Computed values

Formula & Space group & System & Method & Remark & Highest phonon wavenumber at q = 0 (without LO–TO splitting) [1/cm] \\
\hline
orthorhombic chromium monoboride & - & - & DFT-HSE06 & without LO-TO splitting & 845 \\
MgRhCuZn & Pmmm & - & DFT-HSE06 & without LO-TO splitting & 310 \\
KTlAu$_4$Nb$_2$S$_8$ & Pm & - & DFT-HSE06 & without LO-TO splitting & 437 \\
TiAuAl & P-6m2 & - & MACE-MPA-0 (machine-learned potential) & without LO-TO splitting & 314 \\
Ag$_2$PbBr$_4$ & C2/m & - & MACE-MPA-0 (machine-learned potential) & without LO-TO splitting & 152 \\
WPtCu & P4/nmm & +2% biaxial strain in the (110) plane, other dimensions held & DFT-r2SCAN & without LO-TO splitting & 206 \\
GaAlNAs & P-4m2 & - & PET-OMat-S (machine-learned potential) & without LO-TO splitting & 491 \\
CaAg$_4$P$_2$ & Cmmm & -1.6% biaxial strain in the (001) plane & DFT-r2SCAN & without LO-TO splitting & 410 \\
Ba$_2$Ta$_2$O$_7$ & Imma & on the lattice of Ba2Bi2O7 & DFT-PBEsol & without LO-TO splitting & 739 \\
TiMo$_7$ & P4/mmm & - & DFT-r2SCAN & without LO-TO splitting & 299 \\
KCaScF$_6$ & P-6 & - & DFT-HSE06 & without LO-TO splitting & 436 \\
Mn$_3$Al & Fm-3m & - & DFT-r2SCAN & not the ground state; doubtful; without LO-TO splitting & 349 \\
MgZrCo & Cmcm & - & EAM (force field) & doubtful: it relaxed to a cell whose proportions differ from the given one's by over 8%; without LO-TO splitting & 334 \\
ordered In$_{0.25}$Al$_{0.75}$P$_{0.5}$Sb$_{0.5}$ & R3m & +1.5% biaxial strain in the (0001) plane, other dimensions held & DFT-HSE06 & without LO-TO splitting & 429 \\
Ti2WRh & P4/mmm & - & DFT-PBEsol & without LO-TO splitting & 320 \\
CdInGaSe$_2$Te$_2$ & C2 & - & r²SCAN+D4 & without LO-TO splitting & 239 \\